A (110) slab of CdPd3H [Pm-3m] was studied in r²SCAN, where its surface formation energy equals 1.38 J/m^2.
Within r²SCAN, a (21-31) slab of Zn3RuHo2 [R-3m] is found to have a surface formation energy of 1.36 J/m^2.
Within r²SCAN, a (010) slab of ZnK2S2 [Ibam] is found to have a surface formation energy of 0.23 J/m^2.
Within r²SCAN, a (101) slab of BaLi2Si [Pmmn] is found to have a surface formation energy of 0.49 J/m^2.
Within r2SCAN+D4, a (0001) slab of Sb4Se2S [R-3m] is found to have a surface formation energy of 0.15 J/m^2.
A (001) slab of Tb14Pb3Se24 [C2] was studied in r2SCAN+rVV10, where its surface formation energy equals 0.62 J/m^2.
Within r²SCAN, a (10-11) slab of ZnRh4Sc3 [R-3m] is found to have a surface formation energy of 2.01 J/m^2.
The (301) surface of Ca3Au2Bi [Pnma] was studied in r2SCAN+rVV10, where its surface formation energy equals 0.75 J/m^2.
Within r²SCAN, a (100) slab of Pd2YGe [Pnma] is found to have a surface formation energy of 1.44 J/m^2.
Within r²SCAN, a (111) slab of GaZnBaF7 [P21/c] is found to have a surface formation energy of 0.54 J/m^2.
The (100) surface of Mg2Sn2AsP3 [C2] was studied in r2SCAN+rVV10 (remark: may be polar), where its surface formation energy equals 1.07 J/m^2.
Within r2SCAN+rVV10, a (001) slab of Nb2LaKO7 [Amm2] is found to have a surface formation energy of 0.37 J/m^2.